Computed values

V_O + N near the interface of a-Al₂O₃ on a-SiO₂, 1.2 Å into the a-Al₂O₃ from interface 1 | TASK (remark: one site in one model; the same calculation in HSE06 missed its lab check) | (0/-1) charge transition level above the a-Al₂O₃ VBM 1.52 eV